Computed values

## Rb2KTeH [P4/mmm], +1% uniaxial strain along [100]
DD-PBE0 results
theoretical direct band gap: 4.290 eV

## TaV₃CN₃ [P4mm, no. 99]
DFT-LDA results
mean density of states in a window of roughly ±0.2 eV centred on EF: 0.761 states/eV per atom